Simulation summary

compound & system & functional & remark & result \\
\hline
(101)-oriented α-cristobalite SiO2 with a single-silanol surface concentration of 4.9 × 10¹⁴ cm⁻² & S atom (in Cl3HSW; bonded to H and W) of the adsorbed product of the step O-WCl4* + H2S → O-WCl3(SH)* + HCl (earlier: WCl5 binds at O-H and loses Cl as HCl), surface coverage 0.61 nm⁻² & HSE06 ΔSCF on r2SCAN+rVV10 geometries & not checked against measurements; the product may have lower forms & S 2p3/2 core-level shift with respect to S bound to 2 H atoms in gaseous H2S -0.99 eV \\
pristine titanium (0001) substrate & S atom (in C2H5S; bonded to C, and to 4 Ti of the surface) of reacted EtSH (split into C2H5S (on Ti) and H (on Ti)), surface coverage 0.84 nm⁻² & RPBE ΔSCF on r2SCAN+rVV10 geometries & not checked against measurements; other products may be lower & core-level S 2p3/2 binding-energy shift (relative to S bonded to H and C in gaseous EtSH, after adding the adsorbate-free surface's work function) -2.12 eV \\
hydroxylated monoclinic HfO2(001), with 7.6 bridging OH per nm² & S atom (bonded to H and C, and to Hf of the surface; accepting an H bond from O) of intact adsorbed EtSH, coverage 0.95 per nm² & HSE06 ΔSCF on r2SCAN+rVV10 geometries & not checked against measurements & S 2p3/2 core-level shift (CLS) referenced to S bonded to H and C in gas-phase C2H5SH -0.13 eV \\